amorphous InGaZnO4, O atom (bonded to 3 Ga; 2.80 Å from the defect) at an O vacancy holding one H (charge +1; as H on metal; the missing O was bonded to 2 In, 1 Ga and 1 Zn; nearest metals Ga at 1.7 Å, In at 2.4 Å, Zn at 2.6 Å, In at 2.8 Å and Zn at 3.2 Å) by r²SCAN (remark: such values missed their lab check; a learned potential made the glass) => quadrupole coupling C_Q of ¹⁷O 5.19 MHz, field-gradient asymmetry η 0.31